DFT results

- amorphous Ga-Zn oxide (Ga:Zn = 2:1), O atom (bonded to 2 Ga and 1 Zn; 3.63 Å from the defect) at interstitial H (charge -1; as H on metal; nearest metals Ga at 1.7 Å, Zn at 1.8 Å, Ga at 2.2 Å, Zn at 3.0 Å and Ga at 3.1 Å): LAK on r2SCAN geometries (remark: such values missed their lab check; a learned potential made the glass; usually not the lowest form at this charge; the sign means little, as η is near 1) ¹⁷O quadrupolar coupling constant C_Q -4.24 MHz
- amorphous indium-gallium oxide (1:5 In:Ga), O atom (bonded to 1 In and 2 Ga; 2.29 Å from the defect) at interstitial H (charge -1; as a hydroxyl; nearest metals Ga at 2.4 Å, Ga at 2.7 Å, In at 2.7 Å, Ga at 2.8 Å and In at 3.2 Å): r2SCAN (remark: such values missed their lab check; a learned potential made the glass; it may ionize in a larger cell; metals trap two of the electrons, and in HSE06 such forms are almost never as stable as charge +1) ¹⁷O quadrupolar coupling constant C_Q 4.63 MHz, EFG asymmetry parameter η 0.51
- amorphous indium-zinc oxide (2:1 In:Zn), O atom (bonded to 3 In at 2.07 to 2.16 Å), no defects, quench #8: r2SCAN (remark: such values missed their lab check; a learned potential made the glass) ¹⁷O quadrupolar coupling constant C_Q 3.80 MHz, EFG asymmetry parameter η 0.49
- amorphous gallium-zinc oxide (1:1 Ga:Zn), O atom (bonded to 2 Ga and 1 Zn; to 2 Ga and 2 Zn without the defect; 3.95 Å from the defect) at interstitial H (charge +1; as a hydroxyl; nearest metals Zn at 2.4 Å, Zn at 2.4 Å, Zn at 2.4 Å, Zn at 2.7 Å and Ga at 2.7 Å): LAK on r2SCAN geometries (remark: such values missed their lab check; a learned potential made the glass) ¹⁷O quadrupolar coupling constant C_Q 5.03 MHz
- amorphous gallium-zinc oxide (5:1 Ga:Zn), O atom (bonded to 2 Ga and 1 Zn; 3.80 Å from the defect) at interstitial H (charge +1; as a hydroxyl; nearest metals Ga at 2.4 Å, Zn at 2.5 Å, Ga at 3.0 Å, Ga at 3.1 Å and Ga at 3.2 Å): HSE06 on r2SCAN geometries (remark: such values missed their lab check; a learned potential made the glass) ¹⁷O quadrupolar coupling constant C_Q 5.56 MHz
- amorphous indium-gallium oxide (1:1 In:Ga), O atom (bonded to 2 In and 2 Ga at 1.90 to 2.20 Å), no defects, quench #6: r2SCAN (remark: such values missed their lab check; a learned potential made the glass; the sign means little, as η is near 1) ¹⁷O quadrupolar coupling constant C_Q 1.54 MHz, EFG asymmetry parameter η 0.90
- amorphous indium-gallium oxide (2:1 In:Ga), O atom (bonded to 3 In and 1 Ga; 2.97 Å from the defect) at an O vacancy holding one H (charge +1; as H on metal; the missing O was bonded to 2 In and 1 Ga; nearest metals Ga at 1.9 Å, In at 2.1 Å, In at 2.2 Å, In at 3.4 Å and In at 3.6 Å): LAK on r2SCAN geometries (remark: such values missed their lab check; a learned potential made the glass) ¹⁷O quadrupolar coupling constant C_Q -2.98 MHz
- amorphous indium-zinc oxide (1:1 In:Zn), O atom (bonded to 1 In and 3 Zn; to 1 In and 2 Zn without the defect; 3.36 Å from the defect) at an O vacancy with one H 3.6 Å away (charge -1; as H on metal; the missing O was bonded to 1 In and 3 Zn; the metals nearest to the vacant site are In at 2.0 Å, Zn at 2.1 Å, In at 2.4 Å, In at 2.6 Å and Zn at 3.1 Å): r2SCAN (remark: such values missed their lab check; a learned potential made the glass; it may ionize in a larger cell; metals trap two of the electrons, and in HSE06 such forms are almost never as stable as charge +1; the sign means little, as η is near 1) ¹⁷O quadrupolar coupling constant C_Q 2.85 MHz, EFG asymmetry parameter η 0.90
- a-In–Ga–Zn–O with cation ratio In:Ga:Zn = 2:3:1, O atom (bonded to 2 Ga and 2 Zn; 3.03 Å from the defect) at an O vacancy holding two H (charge 0; as two H on metals; the missing O was bonded to 2 In and 2 Ga; nearest metals Ga at 2.2 Å, In at 2.3 Å, In at 2.4 Å, Ga at 2.5 Å and In at 3.4 Å): LAK on r2SCAN geometries (remark: such values missed their lab check; a learned potential made the glass) ¹⁷O quadrupolar coupling constant C_Q 3.43 MHz
- amorphous gallium-zinc oxide (1:2 Ga:Zn), O atom (bonded to 1 Ga and 3 Zn at 1.91 to 2.05 Å), no defects, quench #7: r2SCAN (remark: such values missed their lab check; a learned potential made the glass) ¹⁷O quadrupolar coupling constant C_Q -1.21 MHz, EFG asymmetry parameter η 0.78
- a-In–Ga–Zn–O with cation ratio In:Ga:Zn = 4:1:1, O atom (bonded to 2 In and 1 Ga; 3.72 Å from the defect) at an O vacancy (charge 0; the missing O was bonded to 4 In; nearest metals In at 1.8 Å, In at 2.0 Å, In at 2.4 Å, In at 2.7 Å and In at 3.6 Å): r2SCAN (remark: such values missed their lab check; a learned potential made the glass; it may ionize in a larger cell) ¹⁷O quadrupolar coupling constant C_Q 5.58 MHz, EFG asymmetry parameter η 0.25
- amorphous indium-zinc oxide (1:2 In:Zn), O atom (bonded to 1 In and 3 Zn; 3.12 Å from the defect) at an O vacancy (charge +2; the missing O was bonded to 2 In and 2 Zn; nearest metals Zn at 2.2 Å, In at 2.5 Å, In at 2.6 Å, Zn at 2.7 Å and Zn at 3.1 Å): r2SCAN (remark: such values missed their lab check; a learned potential made the glass) ¹⁷O quadrupolar coupling constant C_Q 2.15 MHz, EFG asymmetry parameter η 0.76
- amorphous indium-zinc oxide (1:5 In:Zn), O atom (bonded to 4 Zn; 3.02 Å from the defect) at an O vacancy (charge +2; the missing O was bonded to 2 In and 2 Zn; nearest metals Zn at 2.3 Å, Zn at 2.4 Å, In at 2.4 Å, In at 2.7 Å and Zn at 2.9 Å): r2SCAN (remark: such values missed their lab check; a learned potential made the glass) ¹⁷O quadrupolar coupling constant C_Q 5.36 MHz, EFG asymmetry parameter η 0.25
- a-In–Ga–Zn–O with cation ratio In:Ga:Zn = 1:4:1, O atom (bonded to 1 In and 2 Ga; 2.94 Å from the defect) at interstitial H (charge -1; as a hydroxyl; nearest metals Ga at 2.4 Å, Ga at 2.7 Å, In at 2.8 Å, In at 3.0 Å and Ga at 3.1 Å): LAK on r2SCAN geometries (remark: such values missed their lab check; a learned potential made the glass; metals trap two of the electrons, and in HSE06 such forms are almost never as stable as charge +1) ¹⁷O quadrupolar coupling constant C_Q -4.27 MHz
- a-In–Ga–Zn–O with cation ratio In:Ga:Zn = 2:1:3, O atom (bonded to 1 In and 3 Zn; 3.65 Å from the defect) at interstitial H (charge -1; as H on metal; nearest metals Zn at 1.7 Å, In at 1.8 Å, Zn at 2.7 Å, Zn at 2.8 Å and Zn at 3.0 Å): r2SCAN (remark: such values missed their lab check; a learned potential made the glass; usually not the lowest form at this charge; includes a lasting rearrangement of the glass) ¹⁷O quadrupolar coupling constant C_Q 1.61 MHz, EFG asymmetry parameter η 0.71
- Ga2O3 in the amorphous phase, O atom (bonded to 3 Ga at 1.85 to 2.03 Å), no defects, quench #7: r2SCAN (remark: such values missed their lab check; a learned potential made the glass) ¹⁷O quadrupolar coupling constant C_Q 5.98 MHz, EFG asymmetry parameter η 0.07
- amorphous In-Ga-Zn oxide (In:Ga:Zn = 1:2:1), O atom (neighbours Ga at 1.81 Å (which has 4 O), Zn at 1.87 Å (3 O), In at 2.08 Å (5 O); 2.71 Å from the defect) at an O vacancy (charge 0; the missing O was bonded to 1 In, 1 Ga and 1 Zn; nearest metals Ga at 1.7 Å, In at 1.8 Å, Zn at 1.9 Å, Ga at 3.7 Å and In at 4.0 Å): HSE06 on r2SCAN geometries (remark: such values missed their lab check; a learned potential made the glass) ¹⁷O quadrupolar coupling constant C_Q 5.45 MHz, EFG asymmetry parameter η 0.71
- amorphous In-Ga-Zn oxide (In:Ga:Zn = 1:3:6), O atom (bonded to 2 Ga and 1 Zn; 3.71 Å from the defect) at an O vacancy (charge +2; the missing O was bonded to 1 Ga and 3 Zn; nearest metals Zn at 2.2 Å, Ga at 2.3 Å, Zn at 2.5 Å, Zn at 2.6 Å and Ga at 3.1 Å): HSE06 on r2SCAN geometries (remark: such values missed their lab check; a learned potential made the glass; includes a lasting rearrangement of the glass) ¹⁷O quadrupolar coupling constant C_Q 5.74 MHz
- amorphous In-Ga-Zn oxide (In:Ga:Zn = 1:3:2), O atom (bonded to 3 Ga; 3.02 Å from the defect) at an O vacancy (charge +2; the missing O was bonded to 1 In, 1 Ga and 2 Zn; nearest metals Ga at 1.9 Å, Zn at 2.3 Å, Zn at 2.3 Å, In at 2.8 Å and Zn at 3.4 Å): HSE06 on r2SCAN geometries (remark: such values missed their lab check; a learned potential made the glass) ¹⁷O quadrupolar coupling constant C_Q 6.41 MHz
- InGaZnO4 in the amorphous phase, O atom (bonded to 4 Zn; 3.19 Å from the defect) at an O vacancy with one H 3.5 Å away (charge -1; as H on metal; the missing O was bonded to 3 In and 1 Zn; the metals nearest to the vacant site are Zn at 1.5 Å, Zn at 1.7 Å, Zn at 1.8 Å, Zn at 2.4 Å and Zn at 3.2 Å): r2SCAN (remark: such values missed their lab check; a learned potential made the glass; metals trap two of the electrons, and in HSE06 such forms are almost never as stable as charge +1; includes a lasting rearrangement of the glass) ¹⁷O quadrupolar coupling constant C_Q 0.93 MHz, EFG asymmetry parameter η 0.70
- a-In–Ga–Zn–O with cation ratio In:Ga:Zn = 10:1:1, O atom (of a hydroxyl; neighbours In at 2.16 Å (which has 5 O), In at 2.29 Å (6 O), In at 2.46 Å (6 O); H at 0.972 Å; 0.97 Å from the defect) at interstitial H (charge +1; as a hydroxyl; nearest metals In at 2.7 Å, In at 2.7 Å, In at 2.7 Å, In at 3.2 Å and In at 3.2 Å): LAK on r2SCAN geometries (remark: such values missed their lab check; a learned potential made the glass; the structure isn't a minimum in HSE06) ¹⁷O quadrupolar coupling constant C_Q -6.76 MHz, EFG asymmetry parameter η 0.10
- a-In–Ga–Zn–O with cation ratio In:Ga:Zn = 3:2:1, O atom (bonded to 1 In and 2 Ga; 3.84 Å from the defect) at an O vacancy holding one H (charge -1; as H on metal; the missing O was bonded to 1 In, 1 Ga and 1 Zn; nearest metals In at 1.7 Å, Ga at 1.8 Å, Ga at 2.7 Å, Ga at 3.1 Å and In at 3.7 Å): LAK on r2SCAN geometries (remark: such values missed their lab check; a learned potential made the glass; metals trap two of the electrons, and in HSE06 such forms are almost never as stable as charge +1; includes a lasting rearrangement of the glass) ¹⁷O quadrupolar coupling constant C_Q 5.60 MHz
- amorphous In-Zn oxide (In:Zn = 5:1), O atom (bonded to 3 In; 3.81 Å from the defect) at an O vacancy holding one H (charge +1; as H on metal; the missing O was bonded to 3 In and 1 Zn; nearest metals In at 1.8 Å, In at 2.0 Å, Zn at 2.2 Å, In at 2.4 Å and In at 3.4 Å): r2SCAN (remark: such values missed their lab check; a learned potential made the glass; includes a lasting rearrangement of the glass) ¹⁷O quadrupolar coupling constant C_Q 5.38 MHz, EFG asymmetry parameter η 0.29
- a-In–Ga–Zn–O with cation ratio In:Ga:Zn = 1:1:2, O atom (bonded to 1 In, 1 Ga and 2 Zn at 1.82 to 2.12 Å), no defects, quench #8: HSE06 on r2SCAN geometries (remark: such values missed their lab check; a learned potential made the glass) ¹⁷O quadrupolar coupling constant C_Q -1.73 MHz
- amorphous indium-gallium oxide (1:2 In:Ga), O atom (bonded to 1 In and 2 Ga; 2.33 Å from the defect) at an O vacancy holding two H (charge +2; as one H on metal and a hydroxyl; the missing O was bonded to 2 In and 1 Ga; nearest metals Ga at 1.9 Å, In at 2.7 Å, Ga at 3.0 Å, Ga at 3.2 Å and In at 3.4 Å): r2SCAN (remark: such values missed their lab check; a learned potential made the glass) ¹⁷O quadrupolar coupling constant C_Q 4.54 MHz, EFG asymmetry parameter η 0.17
- amorphous In-Ga-Zn oxide (In:Ga:Zn = 5:1:6), O atom (bonded to 1 In and 3 Zn; 3.91 Å from the defect) at an O vacancy (charge 0; the missing O was bonded to 3 In and 1 Zn; nearest metals Zn at 1.6 Å, In at 2.1 Å, In at 2.3 Å, In at 2.8 Å and In at 2.9 Å): r2SCAN (remark: such values missed their lab check; a learned potential made the glass) ¹⁷O quadrupolar coupling constant C_Q -1.45 MHz, EFG asymmetry parameter η 0.74
- amorphous In-Ga-Zn oxide (In:Ga:Zn = 2:1:2), O atom (bonded to 2 In, 1 Ga and 1 Zn; 3.69 Å from the defect) at interstitial H (charge +1; as a hydroxyl; nearest metals Zn at 2.5 Å, Zn at 2.6 Å, In at 2.8 Å, In at 2.8 Å and In at 3.2 Å): r2SCAN (remark: such values missed their lab check; a learned potential made the glass; includes a lasting rearrangement of the glass; the sign means little, as η is near 1) ¹⁷O quadrupolar coupling constant C_Q 2.12 MHz, EFG asymmetry parameter η 0.92